DFT results

| formula | space group | case | theory | remark | result |
|---|---|---|---|---|---|
| Cs2Cu2TiGeO6 | P2/c | (010) surface | HSE06, as a correction to r²SCAN+rVV10 | - | IP_HSE06 2.58 eV; electron affinity χ of the lowest-energy surface calculated with HSE06 0.01 eV |
| AsPS3(010) surface | P21/c | against: water | HSE06, as a correction to r²SCAN+rVV10 | - | IP_HSE06 6.25 eV; electron affinity χ calculated with HSE06 3.43 eV |
| PdTlRbI4(112) surface | P4/mmm | against: TiO2 | HSE06, as a correction to r²SCAN+rVV10 | about 1.2 eV less on a face of like energy | IP_HSE06 6.20 eV; electron affinity χ calculated with HSE06 4.62 eV |
| Cd5S5HCl(100) surface | Pmn21 | - | HSE06, as a correction to r²SCAN+rVV10 | - | IP_HSE06 6.71 eV; electron affinity χ calculated with HSE06 4.29 eV |
| Nb3VO22S4(001) surface | P2 | - | HSE06, with the vacuum from r²SCAN+rVV10 | - | IP_HSE06 10.51 eV; electron affinity χ of the lowest-energy surface calculated with HSE06 7.76 eV |
| CuKRbP(10-1) surface | P21/m | - | HSE06, as a correction to r²SCAN+rVV10 | - | IP_HSE06 1.58 eV; electron affinity χ of the lowest-energy surface calculated with HSE06 -0.27 eV |
| HfTi2O6 | C2/m | (110) surface | HSE06, as a correction to r²SCAN+rVV10 | - | IP_HSE06 8.16 eV; electron affinity χ of the lowest-energy surface calculated with HSE06 3.50 eV |
| CdRa2O3(001) surface | Immm | - | HSE06, as a correction to r²SCAN+rVV10 | about 0.7 eV more on a face of like energy; the crystal distorts in a learned potential | IP_HSE06 3.28 eV; electron affinity χ of the lowest-energy surface calculated with HSE06 1.70 eV |
| Cd4NO3F7(40-1) surface | Cm | - | HSE06, as a correction to r²SCAN+rVV10 | a learned potential puts a cut that couldn't be used 0.30 J/m² lower | IP_HSE06 8.50 eV; electron affinity χ of the lowest-energy surface calculated with HSE06 4.16 eV |
| CrSiTeO8(001) surface | P21/c | - | HSE06, as a correction to r²SCAN+rVV10 | the crystal distorts in a learned potential | IP_HSE06 9.82 eV; electron affinity χ of the lowest-energy surface calculated with HSE06 6.20 eV |
| Bi2PbSr2Si3O12(1-10) surface | P-1 | against: InP | HSE06, as a correction to r²SCAN | a learned potential puts a cut that couldn't be used 0.16 J/m² lower | IP_HSE06 5.76 eV; electron affinity χ calculated with HSE06 1.88 eV |
| ordered Cd0.75Zn0.25Te(110) surface | I-42m | - | HSE06, as a correction to r²SCAN+rVV10 | - | IP_HSE06 5.69 eV; electron affinity χ of the lowest-energy surface calculated with HSE06 3.86 eV |